Crystal  Case  Theory  Remark  Permeation energy barrier ΔE_perm (top of the easiest pathway through the glass, with the free gas as zero) [eV]  Percolation barrier for diffusion through the glass, measured from the deepest site [eV]
SiO2 (amorphous, low density)  one H2O molecule, diffusion bottleneck in a single cell, its center 3.12 Å from the closest atom of the guest-free glass, closest contact d(H–O) = 2.25 Å  r2SCAN on r2SCAN+rVV10 geometries  not checked against measurements; the glass is a bond-switching model; a lower path may be missing  -0.16  0.19